Computed values

PBE run on CoNiGeSi (Pmn21), on the lattice of NiPtGeSi finished: density of states within about 0.2 eV of the Fermi level = 0.433 states/eV per atom
r2SCAN run on CdCo2O3 (Cm) (remark: doubtful: it includes the strain energy of another functional's geometry) finished: formation energy = -1.10 eV per atom